Calculated properties

InBP2 in R3m, (11-20) surface, 5.4 Å film
functional: DFT (PBE)
VBM depth below vacuum: 4.3 eV

Al4P2AsSb in No. 8, (010) slab, 8.1 Å film
functional: DFT (PBE)
VBM depth below vacuum: 5.3 eV

HfSSe in No. 156, isolated sheet, 5 layers
functional: DFT (PBE)
remark: doubtful
VBM depth below vacuum: 6.0 eV

PtS2 in P-3m1, sheet, 2 layers
functional: DFT (r2SCAN)
VBM depth below vacuum: 5.8 eV

Rb2SiF6 in No. 225, (110) slab, 6.1 Å film
functional: DFT (PBE)
VBM depth below vacuum: 7.9 eV

HgCd2ZnO4 in No. 156, (11-20) slab, 5.2 Å film
functional: vdW-DF2
VBM depth below vacuum: 5.7 eV

Janus SnSSe in No. 156, isolated sheet, 2 layers
functional: PBEsol+D3(BJ)
remark: doubtful
VBM depth below vacuum: 5.8 eV

bct C in No. 139, (101) slab, 4.3 Å film, hydrogen-capped
functional: DFT (PBE)
VBM depth below vacuum: 3.6 eV

Sc2InN3 in Immm, (001) surface, 9.7 Å film
functional: DFT (PBE)
VBM depth below vacuum: 3.8 eV

2H-WTe2 in No. 194, isolated sheet, 4 layers
functional: DFT (PBEsol)
VBM depth below vacuum: 4.6 eV

GaPN2O in No. 8, (010) slab, 13.2 Å film
functional: DFT (PBEsol)
VBM depth below vacuum: 7.2 eV

InAlPAs in No. 156, (11-20) slab, 8.2 Å film
functional: rev-vdW-DF2
VBM depth below vacuum: 5.4 eV

beta-GaSe, isolated sheet, 1 layer
functional: DFT-LDA
VBM depth below vacuum: 5.9 eV
measured: GaSe (phase not stated): ionisation energy = 5.4 eV

NaInSe2 in No. 166, (11-20) slab, 4.0 Å film
functional: HSE06@PBE
VBM depth below vacuum: 6.2 eV

Ge6SiC in No. 156, (11-20) slab, 9.5 Å film
functional: DFT-LDA
VBM depth below vacuum: 4.4 eV

CsRbSnF6 in No. 156, (11-20) slab, 6.2 Å film
functional: DFT (PBEsol)
VBM depth below vacuum: 7.8 eV